DFT results

According to HSE06, tetragonal Cd2Cu9Ca in P4/mbm (r2SCAN structure) has a Fermi velocity averaged over the Fermi surface of 9.08 ×10⁵ m/s.